Calculated properties

| crystal | system | method | remark | mean ΔE_rxn from zero up to this coverage [eV] |
|---|---|---|---|---|
| Si(111), with one H on each top Si atom, after replacing 5.2 H per nm² by F | reaction H(surface) + 1/2 F2(g) → F(surface) + 1/2 H2(g), 1.15 nm² cell | RPBE//r²SCAN+rVV10 | r2SCAN+rVV10 missed its lab check on metals | -3.51 |